We ran PET-OMat-S+D3(BJ) (machine-learned potential) on WSSe (space group P-3m1) (P-3m1 atomic arrangement with 0% mixed pairs) and found that its energy relative to the P-6m2 ordering is 0.592 meV/atom.
We ran GGA-PBE on Si (space group Pm-3m) (at 10 GPa) and found that its electronic density of states near the Fermi level (within about 0.2 eV) is 0.401 states/eV per atom and its ⟨v_F⟩ is 13.30 10⁵ m/s.